DFT results

## carbon in Fd3̄m, aluminum at a substitutional site (AlC), ground-state structure at each charge state q
HSE06 results
minimum principal component of the elastic dipole tensor for q = 0 (positive = expansive): 23.7 eV
second-largest principal component of the elastic dipole tensor for charge state 0 (positive if the defect expands the lattice): 32.4 eV
largest principal value of the elastic dipole tensor in charge state 0 (positive for lattice expansion): 32.4 eV

## 4H-silicon carbide, boron in an interstitial position (Bᵢ), ground-state structure at each charge state q
DD-r2SCAN results
remark: not checked against measurements
lowest eigenvalue of the elastic dipole tensor in charge state +1, with the Fermi level at the VBM (positive for lattice expansion): 0.9 eV
intermediate principal value of the elastic dipole tensor (positive = expansive) for charge state +1, Fermi level at the VBM: 0.9 eV
largest eigenvalue of the defect force-dipole tensor at charge +1, with the Fermi level at the valence band edge (positive when the defect expands the lattice): 9.5 eV

## diamond cubic Si in Fd-3m, Ga on Si's site next to interstitial Co, in its lowest form at each charge
r²SCAN results
minimum principal component of the elastic dipole tensor for q = 0 (positive = expansive): 2.3 eV
second-largest principal component of the elastic dipole tensor for charge state 0 (positive if the defect expands the lattice): 2.3 eV
largest principal value of the elastic dipole tensor in charge state 0 (positive for lattice expansion): 3.8 eV

## zinc blende aluminum arsenide, oxygen in an interstitial position (Oᵢ), in the energetically most favorable arrangement on its migration route
DD-r2SCAN results
remark: a rival form or path lies close; not checked against measurements
minimum principal component of the elastic dipole tensor for q = 0 (positive = expansive): 2.4 eV
second-largest principal component of the elastic dipole tensor for charge state 0 (positive if the defect expands the lattice): 2.9 eV
largest principal value of the elastic dipole tensor in charge state 0 (positive for lattice expansion): 13.6 eV

## IGZO in P2/m, lithium-tin pair (LiZn–SnGa), chemically ordered cations, lowest-energy relaxed structure in each charge state
HSE06 results
remark: the supercell may bias an open shell's anisotropy; not checked against measurements
lowest eigenvalue of the elastic dipole tensor in charge state +1, with the Fermi level at the VBM (positive for lattice expansion): 7.4 eV
intermediate principal value of the elastic dipole tensor (positive = expansive) for charge state +1, Fermi level at the VBM: 7.9 eV
largest eigenvalue of the defect force-dipole tensor at charge +1, with the Fermi level at the valence band edge (positive when the defect expands the lattice): 10.6 eV

## cubic scandium oxide, oxygen divacancy (VO–VO), ground-state structure at each charge state q
HSE06 results
remark: not checked against measurements
minimum principal component of the elastic dipole tensor for q = 0 (positive = expansive): -1.1 eV
second-largest principal component of the elastic dipole tensor for charge state 0 (positive if the defect expands the lattice): -0.5 eV
largest principal value of the elastic dipole tensor in charge state 0 (positive for lattice expansion): 1.5 eV

## body-centered cubic tungsten, hydrogen in an interstitial position (Hᵢ), in the energetically most favorable arrangement on its migration route
RPBE results
remark: the same calculation in PBEsol missed its lab check
minimum principal component of the elastic dipole tensor (positive = expansive): 4.9 eV
second-largest principal component of the elastic dipole tensor (positive if the defect expands the lattice): 5.1 eV
largest eigenvalue of the defect force-dipole tensor (positive when the defect expands the lattice): 5.1 eV

## wurtzite aluminum nitride, silicon-vacancy pair (SiAl–VAl), ground-state structure at each charge state q
r²SCAN results
remark: not checked against measurements
lowest eigenvalue of the elastic dipole tensor in charge state -1, with the Fermi level at the VBM (positive for lattice expansion): -6.3 eV
intermediate principal value of the elastic dipole tensor (positive = expansive) for charge state -1, Fermi level at the VBM: 2.5 eV
largest eigenvalue of the defect force-dipole tensor at charge -1, with the Fermi level at the valence band edge (positive when the defect expands the lattice): 7.4 eV